When an O atom (bonded to 1 In and 2 Ga; 3.15 Å from the defect) at an O vacancy (charge +2; the missing O was bonded to 2 In and 1 Ga; nearest metals In at 2.1 Å, In at 2.7 Å, Ga at 3.0 Å, Ga at 3.0 Å and Ga at 3.2 Å) in amorphous In-Ga oxide (In:Ga = 1:1) is calculated with HSE06 on r²SCAN geometries (remark: such values missed their lab check; a learned potential made the glass; includes a lasting rearrangement of the glass), the quadrupole coupling C_Q of ¹⁷O is -5.11 MHz. When a Ti atom (bonded to 4 O, and to Cu of the surface) of intact adsorbed Ti(OMe)4 on adsorbate-free Cu(111) (coverage 1.14 per nm²) is calculated with RPBE ΔSCF on r²SCAN+rVV10 geometries (remark: its lab check passed, but had no case like this; its calibration, in a metal, may not carry over; less sure for a transition metal in a compound), the core-level Ti 2p3/2 binding energy (from the Fermi level, calibrated to one measured line) is 456.10 eV. When an Al atom (bonded to 4 O at 1.75 to 1.84 Å; 3.0 Å from the defect's centre; 5.4 Å into the amorphous Al2O3 from the interface) at an O vacancy (charge +2; 5.2 Å into the amorphous Al2O3 from the interface) in a stack of amorphous Al₂O₃/amorphous SiO₂ heterostructure is calculated with hybrid DFT (HSE06) (remark: one small model of the interface; includes a wider rearrangement of the stack), the intrinsic-atomic-orbital (IAO) charge of Al (ground state) is 1.32 e. We ran LAK ΔSCF on r²SCAN geometries on the nearest metal to an H on metal at an O vacancy holding one H (charge -1; with two electrons trapped on metals) in amorphous In-Ga-Zn oxide (In:Ga:Zn = 4:2:3) (remark: not checked against measurements; a learned potential made the glass; some sites may ionize in a larger cell; some sites include a lasting rearrangement of the glass; most sites are probably less stable than at charge +1) and found that its scatter (1σ) of the core-level Ga 2p binding-energy shift (over 8 sites where that is Ga) is 0.26 eV. We ran HSE06 ΔSCF on r²SCAN geometries on F_O-Si_La in hexagonal La₂O₃ (P3̄m1) (charge +2, on the O site with 6 La at 2.73 Å, atom: F with 5 La at 2.55 to 2.87 Å and 6 O at 2.94 to 3.23 Å, part of the defect) (remark: such values missed their lab check, which had only other elements) and found that its core-level F 1s binding-energy shift (relative to F on O's site at charge +1) is -0.27 eV. When an In atom (neighbours O at 2.10, 2.15, 2.21 and 2.58 Å; nearest metal Ga at 2.98 Å; 3.49 Å from the defect) with the most spin in its sphere at an O vacancy holding one H (charge 0; as H on metal; the missing O was bonded to 3 Ga and 1 Zn; nearest metals Ga at 1.7 Å, Ga at 1.9 Å, Ga at 2.5 Å, Zn at 2.7 Å and Ga at 3.6 Å) in non-crystalline In–Ga–Zn oxide with [In]:[Ga]:[Zn] = 1:4:1 is calculated with HSE06 on r²SCAN geometries (remark: a learned potential made the glass; it may ionize in a larger cell; this form is never the stable one in HSE06), the net s spin on the atom (in its PAW sphere) is 0.229 electrons, the net p spin on the atom (in its PAW sphere) is 0.059 electrons and the net d spin on the atom (in its PAW sphere) is 0.008 electrons. When F diffusion along the Σ7 (321)[-111] symmetric tilt grain boundary in bcc Mo is calculated with DFT-PBEsol (remark: the same calculation in r2SCAN missed its lab check), the segregation energy from its most stable site in bulk Mo (negative if bound) is -2.57 eV. We ran PBEsol on HSE06 geometries on C_B-Hᵢ in BN (F4̄3m) (charge -1, spin 1/2, about Cs symmetry, nucleus: B with 4 N at 1.54 to 1.57 Å, 2.43 Å from the atom with the most spin, mean of 2 alike) (remark: this charge is never the stable one) and found that its isotropic ¹¹B hyperfine coupling a is 12.5 MHz, its axial ¹¹B hyperfine coupling b (A∥ = a + 2b) is 1.57 MHz, its quadrupole coupling eQVzz/h of ¹¹B is -0.14 MHz and its net spin on the atom (in its Voronoi cell) is 0.020 electrons. We ran r²SCAN on HSE06 geometries on Ca_Al-Hᵢ in AlN (charge -1, spin 1/2, about Cs symmetry, nucleus: N with 4 Al at 1.90 to 1.94 Å, 2.29 Å from the atom with the most spin) (remark: this charge is never the stable one; in a test radical the isotropic part was over 25% off the all-electron value) and found that its isotropic ¹⁴N hyperfine coupling a is 11.7 MHz and its axial ¹⁴N hyperfine coupling b (A∥ = a + 2b) is 3.39 MHz. We ran DFT (r2SCAN) on Pd on V's site in VN (P-6m2) (rich limits set by the pure elements or spontaneous vacancies, ignoring other compounds) (remark: not checked against measurements) and found that its solution energy (V-rich, Pd from bulk Pd) is 5.67 eV and its solution energy (N-rich, Pd from bulk Pd) is 2.96 eV. We ran DFT (r2SCAN) on an O atom (bonded to 1 In and 2 Ga; 2.88 Å from the defect) at an O vacancy holding one H (charge +1; as H on metal; the missing O was bonded to 2 In and 2 Ga; nearest metals Ga at 1.8 Å, In at 2.2 Å, Ga at 2.3 Å, In at 2.4 Å and Ga at 3.4 Å) in amorphous In-Ga-O with In:Ga = 2:1 (remark: such values missed their lab check; a learned potential made the glass; the structure isn't a minimum in HSE06; the sign means little, as η is near 1) and found that its quadrupole coupling C_Q of ¹⁷O is 5.08 MHz and its field-gradient asymmetry η is 0.92. When near-interfacial V_O defect containing 2 added H atoms, a-SiO₂ on a-InGaZnO₄ (3.1 Å into the amorphous InGaZnO4 from interface 2) is calculated with hybrid DFT (HSE06) (remark: one site in one model; not checked against measurements), the binding energy (positive if bound) relative to 2 free H atoms (Fermi level at the CBM of amorphous InGaZnO4) is 5.14 eV. When the reaction Ir(MeCp)(chd)* → Ir(cyclo[CH2CHCHCHCHCH])(MeCp)* + H* on Ir(211) precovered with 7.7 O per nm² (1.82 nm² cell, chd: 1,3-cyclohexadiene) is calculated with harmonic transition-state theory on r²SCAN+rVV10//rev-vdW-DF2 (remark: the same calculation in rev-vdW-DF2 missed its lab check on clean surfaces' barriers; the barrier may be far too high, as the path may not begin at the reactant's lowest pose; may be too fast, as any rise to the separated fragments isn't counted), the log10 of the reaction probability per collision from the gas (300 °C, if the layer doesn't block it) is 0.0. When α-Ga2O3 (R-3c) with Ce on 6.25% of the Ga sites (2.6×10²¹ cm⁻³) (periodic array of neutral dopants, at the undoped r2SCAN lattice, no spin-orbit coupling) is calculated with TASK on r²SCAN geometries (remark: not checked against measurements; dopant states pin the Fermi level, so the carrier count is an estimate; the valence band edge is ill-defined), the mean energy of the lowest majority-spin Ce f level in the conduction band (above the valence band edge) is 5.03 eV, the bottom of the lowest majority-spin Ce f level in the conduction band (above the valence band edge) is 4.93 eV, the top of the lowest majority-spin Ce f level in the conduction band (above the valence band edge) is 5.03 eV, the filling of the lowest majority-spin Ce f level in the conduction band is 94 % and the share on Ce of the lowest majority-spin Ce f level in the conduction band is 97 %. We ran rev-vdW-DF2 on the decomposition of Ti(CH₃)Cl₃* into Ti(CH₂)Cl₃* and H* over Si/Ti-terminated TiSi₂(131) in the C54 phase (lattice constants ordered a < b < c) (remark: this method missed its lab check; a lower path, on which other bonds change too, may exist; it probably has a faster way to split) and found that its activation barrier from the adsorbed reactant is 1.30 eV and its energy of the transition state relative to the gas-phase reactant is -1.85 eV. When Au_Si-In_Si in Si (charge 0, spin 1, about C3v symmetry, nucleus: Si with 3 Si at 2.33 to 2.35 Å and 1 In at 2.54 Å, 4.26 Å from the atom with the most spin, mean of 3 alike) is calculated with PBEsol on HSE06 geometries (remark: the ground state is unsure; the isotropic part lacks core polarization), the isotropic ²⁹Si hyperfine coupling a is -5.22 MHz and the axial ²⁹Si hyperfine coupling b (A∥ = a + 2b) is -2.98 MHz.